Calculated properties

We ran DFT (r2SCAN) on rhombohedral Ga₃Rh₅O₁₂ (space group No. 146) and found that its cohesive energy is 4.80 eV/atom.
When orthorhombic TiRuO₄ (space group No. 65) is calculated with Meep, on r2SCAN, the wire-grid extinction ratio at 365 nm is 19.3 dB and the wire-grid transmittance at 365 nm is 69 %.